Computed values

Crystal & System & Method & Remark & Result \\
\hline
antipolar orthorhombic (Pbca) HfO2 with Si on 3.12% of the cation sites & stress-free, one quasi-random Hf31SiO64 cell & HSE06 on r2SCAN+rVV10 geometries & not checked against measurements & energy relative to the polar Pca21 phase 2.0 meV per formula unit \\
the gas-phase reaction ScF → Sc + F & - & r2SCAN-D4//PBE0-D3(BJ) & not checked against measurements; a ground state's spin is unsure & bond dissociation enthalpy at 298 K 632.5 kJ/mol \\
gas-phase dissociation Ge(CH2Ph)Cl3⁺ → Ge(CH2Ph)Cl2⁺ + Cl & - & ωB97M-V//ωB97X-D3(BJ) & not checked against measurements & dissociation energy at 0 K 2.58 eV \\
α-cristobalite SiO₂(101) surface with 4.9 single silanol groups per nm² & C atom (in a molecule with no bond to the surface; bonded to 4 C) of intact adsorbed tBuCOOH, coverage 0.61 per nm² & r2SCAN ΔSCF on r2SCAN+rVV10 geometries & its lab check passed, but had no case like this & core-level C 1s binding energy (from the vacuum level of the adsorbate-free surface, calibrated to one measured line) 291.23 eV \\
low-density amorphous InGaZnO₄ (5.53 g/cm³) & O atom (bonded to 1 In, 1 Ga and 1 Zn; 3.20 Å from the defect) at interstitial H (charge -1; as H on metal; nearest metals Zn at 1.7 Å, In at 1.9 Å, Zn at 2.9 Å, In at 2.9 Å and In at 3.4 Å) & LAK on r2SCAN geometries & such values missed their lab check; a learned potential made the glass; usually not the lowest form at this charge & quadrupole coupling C_Q of ¹⁷O 4.81 MHz \\
aqueous-phase hydrolysis of the Si-O linkage by water in the Si(OH)₃-OSiF₃ cluster representing SiO₂ & 3 further explicit waters, in pure water, associative path & ωB97M-V/SMD//B3LYP-D4 & this method missed its lab check; the change with temperature is unreliable & Gibbs energy barrier at 80 °C (largest rise from the reactants or any minimum reached first) 84.2 kJ/mol; log10 of the Eyring rate per bond in s⁻¹ (80 °C, in pure water) 0.4; Gibbs energy barrier at 160 °C (largest rise from the reactants or any minimum reached first) 99.8 kJ/mol; log10 of the Eyring rate per bond in s⁻¹ (160 °C, in pure water) 0.9 \\
amorphous oxide with a metal composition of In:Ga:Zn = 2:1:1 & O atom (bonded to 2 In and 1 Ga; 2.67 Å from the defect) at interstitial H (charge +1; as a hydroxyl; nearest metals In at 2.5 Å, Ga at 2.7 Å, In at 2.7 Å, In at 2.8 Å and In at 3.1 Å) & HSE06 on r2SCAN geometries & such values missed their lab check; a learned potential made the glass & quadrupole coupling C_Q of ¹⁷O 5.30 MHz \\
the gas-phase reaction SbCl3(py) → SbCl3 + pyridine & py: pyridine & a collision-limit estimate on CCSD(T)//PBE0-D3(BJ) & not checked against measurements & log10 of an upper bound on the high-pressure rate constant in s⁻¹ (200 °C) 12.6 \\